First-principles data

Formula, Symmetry, Case, Method, Remark, Phonon mean free path (MFP) at which cumulative κ reaches 50% of the total [nm]
ZnInGaO4, R3m, "interstitial iron atom, ordered structure, charge state +3, 5 unpaired electrons, phonon-carrier scattering neglected, defect concentration 1×10²⁰ cm⁻³, T = 300 K, RTA", r2SCAN + T-matrix and Boltzmann transport, "this method missed its lab check on dopants that give free carriers; the defect's scattering is probably a little low; leaves out scattering by the defect's spin or reorientation; the real, disordered material conducts heat much less well", 310